Simulation summary

Formula & Space group & Case & Theory & Remark & Seebeck coefficient at 900 K (doping 1e+18 per cm³) [μV/K] & Seebeck coefficient at 900 K (doping 1e+19 per cm³) [μV/K] & Seebeck coefficient at 900 K (doping 1e+20 per cm³) [μV/K] \\
\hline
Tl6TeO12 & R-3, #148 & electrons in the conduction band & r²SCAN + spin-orbit coupling & The undoped crystal's own electrons and holes change the coefficient by 10 μV/K or more up to 10¹⁸ per cm³ at 300 K, up to 10¹⁹ at 600 K and up to 10¹⁹ at 900 K, and the second set's often at heavier doping and lower temperature too. Those values hang on the gap, and on giving electrons and holes the same relaxation time. r2SCAN usually makes a gap too narrow. HSE06 gives these bands a gap of 0.81 eV & -93 & -92 & -68 \\